Simulation summary

With r2SCAN, we obtain for interstitial Ru (Ru_i) diffusion in hafnia (space group P21/c, No. 14) (monoclinic, +1 charge state, unpaired electrons: 1) a migration barrier (within the (1 0 0) plane) of 3.21 eV and a upper bound on the migration barrier (in all three dimensions) of 3.69 eV.
Calculations on Zr migration by the interstitial mechanism in GaSb (zinc-blende, charge +1, unpaired electrons: 3) with RPA+ on r2SCAN's orbitals (remark: If the spin changes on the way, to 1 unpaired electrons, the barrier in r2SCAN could be as low as 1.47 eV) yield a migration barrier (in all three dimensions) of 1.94 eV.
With HSE06, we obtain for interstitial Na (Na_i) diffusion in germania (rutile, +1 charge state) (remark: this method missed its lab check) a migration barrier (along [0 0 1]) of 0.21 eV.
With HSE06, we obtain for interstitial S (S_i) diffusion in gallium phosphide (space group F-43m, No. 216) (zinc-blende, neutral) a migration barrier (in all three dimensions) of 0.95 eV.
Calculations on V_In migration in Ga3InN4 (space group Cm, No. 8) (ion charge: 3, path: the easiest) with r2SCAN on a learned potential's paths yield a migration barrier of 1.19 eV.
With r2SCAN on a learned potential's paths, we obtain for interstitial Be (Be_i) diffusion in beryllium telluride (space group F-43m, No. 216) (ion charge: 2, path: the easiest) a migration barrier of 0.23 eV.
With RPA+ on HSE06's orbitals, we obtain for interstitial H (H_i) diffusion in disilicon dinitride oxide (orthorhombic, -1 charge state) (remark: this method missed its lab check) a migration barrier (along [0 1 0]) of 0.95 eV.
With HSE06, we obtain for interstitial Ca (Ca_i) diffusion in beryllium oxide (space group P63mc, No. 186) (wurtzite, +2 charge state) (remark: r2SCAN's barrier changed by +0.30 eV from the smaller supercell to the larger, so it may not be converged in the cell's size) a migration barrier (within the (0 0 1) plane) of 1.98 eV.
Calculations on interstitial Ru (Ru_i) diffusion in zinc sulphide (space group F-43m, No. 216) (zinc-blende, +2 charge state) with HSE06 (remark: If the spin changes on the way, to 2 unpaired electrons, the barrier in r2SCAN in the smaller cell could be as low as 1.80 eV; If the spin changes on the way, to 4 unpaired electrons, the barrier in r2SCAN could be as low as 1.71 eV; If the spin changes on the way, to 4 unpaired electrons, the barrier in HSE06 could be as low as 1.87 eV) yield a migration barrier (in all three dimensions) of 2.46 eV.
Calculations on vacancy-assisted diffusion of substitutional Se on Si sites in silicon carbide (space group P63mc, No. 186) (4H, -2 charge state) with r2SCAN yield a migration barrier (within the (0 0 1) plane) of 5.24 eV, a top of the highest hop in which the guest moves of 4.62 eV and a upper bound on the migration barrier (in all three dimensions) of 5.92 eV.
Calculations on vacancy-assisted diffusion of substitutional Ta on Ti sites in titanium carbide (space group Fm-3m, No. 225) (rock-salt) with r2SCAN (remark: The search reached its limit of time before it had tried every likely hop, so a lower path is likelier than usual; The C atoms round a vacancy of Ti can bond to each other in many ways, of which a search meets only some) yield a migration barrier (in all three dimensions) of 6.93 eV and a top of the highest hop in which the guest moves of 6.93 eV.
Calculations on interstitial P (P_i) diffusion in titanium dioxide (rutile, +5 charge state) with RPA+ on r2SCAN's orbitals (remark: In r2SCAN a form with the displaced host atom further from the guest, or the host further rearranged, lies up to 0.5 eV below the lowest compact form; this method missed its lab check) yield a migration barrier (along [0 0 1]) of 0.66 eV.
With HSE06, we obtain for interstitial N (N_i) diffusion in hafnium silicate (zircon-type, -3 charge state) (remark: this method missed its lab check) a migration barrier (along [0 1 0]) of 1.66 eV.
Calculations on interstitial Fe (Fe_i) diffusion in zirconium silicate (zircon-type, +3 charge state, unpaired electrons: 5) with RPA+ on r2SCAN's orbitals (remark: this method missed its lab check) yield a migration barrier (along [0 0 1]) of 0.39 eV.
Calculations on interstitial Br (Br_i) diffusion in carbon (diamond-cubic, -1 charge state) with RPA+ on r2SCAN's orbitals (remark: r2SCAN's barrier changed by +0.36 eV from the smaller supercell to the larger, so it may not be converged in the cell's size; r2SCAN's own value at that k-point differs by 0.74 eV from that with the cell's usual sampling, so the defect's levels disperse or its state differs; not checked against measurements) yield a migration barrier (in all three dimensions) of 5.47 eV.
With RPA+ on HSE06's orbitals, we obtain for vacancy-assisted diffusion of substitutional Cl on O sites in yttria (bixbyite, +1 charge state) (remark: At the highest saddle the closed shell isn't the lowest electronic state; If the spin changes on the way, to 2 unpaired electrons, the barrier in r2SCAN could be as low as 2.29 eV; this method missed its lab check) a migration barrier (in all three dimensions) of 2.49 eV.
Calculations on V_Sr migration in Au2Sr3 (space group R-3, No. 148) (path: the easiest) with r2SCAN on a learned potential's paths yield a migration barrier of 1.09 eV.
With r2SCAN, we obtain for interstitial Pd (Pd_i) diffusion in STO (space group I4/mcm, No. 140) (tetragonal, +2 charge state) a migration barrier (in all three dimensions) of 3.00 eV.
Calculations on interstitial Au (Au_i) diffusion in indium(III) oxide (bixbyite, +1 charge state) with HSE06 (remark: this method missed its lab check) yield a migration barrier (in all three dimensions) of 0.93 eV.
Calculations on interstitial C (C_i) diffusion in zinc selenide (zinc-blende, +2 charge state) with RPA+ on r2SCAN's orbitals (remark: this method missed its lab check) yield a migration barrier (in all three dimensions) of 0.63 eV.
With HSE06, we obtain for Sb migration by the vacancy mechanism in Si (space group Fd-3m) (diamond-cubic, on Si's site, paired with a vacancy of Si, charge +1) a migration barrier (in all three dimensions) of 1.18 eV.
With HSE06, we obtain for vacancy-assisted diffusion of substitutional F on O sites in aluminum oxide (space group R-3c, No. 167) (corundum, +1 charge state) (remark: At the highest saddle the closed shell isn't the lowest electronic state) a migration barrier (in all three dimensions) of 4.79 eV and a top of the highest hop in which the guest moves of 4.56 eV.
With r2SCAN, we obtain for Al migration by the interstitial mechanism in Ge (diamond-cubic, charge +1) a migration barrier (in all three dimensions) of 1.08 eV.
Calculations on interstitial Sb (Sb_i) diffusion in SiGe (ordered zinc-blende, +1 charge state) with r2SCAN (remark: In r2SCAN a form with the displaced host atom further from the guest, or the host further rearranged, lies up to 0.2 eV below the lowest compact form; In r2SCAN the search met a form with two or more host atoms on other elements' sites, 1.3 eV under the path's top) yield a migration barrier (in all three dimensions) of 0.99 eV.